Simulation summary

Fe7Ge4 in P-6m2, +1% biaxial strain in the (11-20) plane by rev-vdW-DF2 => net moment 1.15 μB/atom
Al3 Co3 Ta1 Ti1 in P-4m2 by DFT (PBEsol) => net moment 0.04 μB/atom
B2 Fe1 Ni1 in Imma, biaxial ε∥ = +4.5%, (001) plane by DFT (PBEsol) => volume 8.2 Å³/atom
Li2 Nb1 O6 Ta1 in R3 by DFT (LDA) (remark: doubtful) => mean electron mass 1.15 m_e
Hf1 Mo2 N3 in C2/m, under uniaxial strain of -0.8% in the [010] direction by DFT (PBEsol) => density of states within about 0.4 eV of the Fermi level 0.359 states/eV per atom
Ga1 In1 S1 Se1 in R3m, under uniaxial strain of +1.5% in the [11-20] direction by r2SCAN+D3(BJ) => lattice constant a 3.808 Å, density 4.801 g/cm³, mean distance to the nearest neighbour 2.489 Å, shortest distance from Ga to its first shell of neighbours 2.470 Å, longest distance from Ga to its first shell of neighbours 2.615 Å, mean transverse strain -0.409 %
bcc iron, biaxial ε∥ = +1.5%, (111) plane by DFT (LDA) => net moment 2.24 μB/atom; vs measured: unstrained Fe (bcc, Im-3m): saturation moment per atom 2.2 μB
Ge2 Ni3 Pt5 Si6 in Pm by DFT (r2SCAN) (remark: doubtful: it includes the strain energy of another functional's geometry) => energy of formation -0.53 eV/atom